transition-state theory on HSE06//r2SCAN+rVV10 with r2SCAN+rVV10's prefactor gives a single Mo atom adsorbed on the pristine β-Si₃N₄(0001) surface (remark: the same calculation in r2SCAN+rVV10 missed its lab check on barriers; the surface is metastable, as it has a lower form) an adatom hop rate per path along the easy diffusion direction at 25 °C of 1.2e-32 s⁻¹, an adatom hop rate per path along the easy diffusion direction at 100 °C of 1.1e-23 s⁻¹, an adatom hop rate per path along the easy diffusion direction at 250 °C of 1.7e-13 s⁻¹ and an adatom hop rate per path along the easy diffusion direction at 400 °C of 7.9e-08 s⁻¹. r2SCAN+rVV10 predicts that a surface O atom (bonded to H and Hf, and to B of the adsorbate; donating an H bond to O; 1.2 Å below the adsorbate-free surface's top heavy atom) beside intact adsorbed BMe3 on non-crystalline HfO₂ carrying 6.7 OH per nm² of surface (0.84 nm⁻² coverage) (remark: one small patch, and a learned potential made the glass) has an O–H bond length of 0.98 Å, an O–Hf bond length of 2.08 Å, an O–B bond length to the adsorbate of 1.65 Å and a H···O hydrogen-bond length (as donor) of 1.90 Å. PBEsol on HSE06 geometries predicts that the boron-sodium pair (B_Si–Naᵢ) in alpha-quartz SiO₂ (charge -1, spin 1/2, about C1 symmetry, nucleus: B with 4 O at 1.44 to 1.51 Å, part of the defect, 5.3 Å from the atom with the most spin) (remark: this charge is never the stable one) has a ¹¹B Fermi contact term A_iso of 0.22 MHz, a ¹¹B anisotropic hyperfine constant b (A∥ = a + 2b) of 0.14 MHz, a ¹¹B quadrupolar coupling constant C_Q of -0.68 MHz and a net spin within the atom's Voronoi cell of 0.000 electrons. hybrid DFT (HSE06) gives an O vacancy with 2 N in place of 2 O beside it near the interface of amorphous ZrO2 on amorphous Al2O3 (0.1 Å into the amorphous Al2O3 from interface 1) (remark: one site in one model; involves a charge at which two N have bonded as N2 or its anion) a net magnetic moment (spin only) in charge state +2 of 0.00 Bohr magnetons. RPBE on rescaled r2SCAN geometries predicts that a free-standing 0.94 nm thick (111) film of Al3Sc [Pm-3m] (4 atomic layers, 300 K, current along [10-1]) (remark: not checked against measurements) has a ratio of electrical conductivity to that of the bulk for a common constant relaxation time of 0.371. r2SCAN with a full core hole predicts that an O atom (of a hydroxyl; neighbours Ga at 1.85 Å (which has 4 O), Zn at 2.20 Å (4 O), In at 2.22 Å (5 O); H at 1.015 Å; 1.01 Å from the defect) at interstitial H (charge +1; as a hydroxyl; nearest metals Ga at 2.5 Å, In at 2.7 Å, Zn at 2.7 Å, Zn at 2.7 Å and Zn at 2.9 Å) in amorphous InGaZnO_x (In/Ga/Zn molar ratio 1/1/2) (remark: such values missed their lab check; a learned potential made the glass) has an O K-edge absorption onset shift relative to the same atom without the defect of 1.90 eV and a shift of the intensity-weighted mean energy of the O K-edge absorption vs. the same atom with the defect absent of 1.32 eV. rev-vdW-DF2 gives Nb substituting for one Ni atom at a depth of 5.0 Å in Ni/Si-terminated NiSi(010) (indexed with b < a < c) (remark: this method missed its lab check on pure metals) an E_f(Nb_Ni) vs. solid Nb and FM bulk Ni of 1.97 eV. DFT (r2SCAN) predicts that In migration by the vacancy mechanism in IrSi [Pnma] (on Si's site, paired with a vacancy of Si, axes b < a < c) has a net atomic charge of In from Bader analysis, lowest-energy state of 0.82 e, a magnetic moment of In in the lowest-energy state of 0 Bohr magnetons, a defect-induced volume change upon relaxation, lowest-energy state of 4.1 Å3, a minimum In-Ir distance in the ground state of 2.62 Å and a minimum In-Si distance in the ground state of 2.72 Å. optB88-vdW//rev-vdW-DF2 gives the reaction CN* → C* + N* on Al-terminated Ni2Al3(10-11) (remark: not checked against measurements) a reaction energy with each species adsorbed separately of -1.89 eV. ωB97X-D3(BJ) gives the gas-phase oxidative addition Ru(acac)2(CO) + CH3OH → RuH(CH3O)(acac)2(CO) (acac: acetylacetonate) (remark: a species has a lower, rearranged form) a ΔS_r(T = 298 K, P = 1 bar) of -175.4 J/(mol K) and a ΔZPE_rxn of -0.9 kJ mol⁻¹. HSE06 on r2SCAN+rVV10 geometries gives a bilayer of HfSSe (Se-Hf-S from the bottom) on HfSSe (S-Hf-Se from the bottom) in AbC AcB stacking (sites lettered from the bottom, anions in capitals) (remark: not checked against measurements) a site-averaged interlayer electrostatic potential difference φ_upper − φ_lower of 47.4 mV. DFT (r2SCAN) predicts that an N dangling bond (backed by two Si) with added Cl near the interface of nitrided SiO2 on Si(001) (2.0 Å deep in a-SiO₂, measured from interface 2) (remark: one site in one model; the site was built around H, so may be tight; a lower structure may be missing; not checked against measurements) has an energy change on passivation, with atoms exchanged with Cl₂ molecules and the Fermi level at the centre of the silicon band gap (negative if energy is released) of 0.71 eV and a passivation reaction energy ΔE_r (products minus reactants, HCl source, 1/2 H₂ by-product, E_F at mid-gap of Si) of 1.68 eV.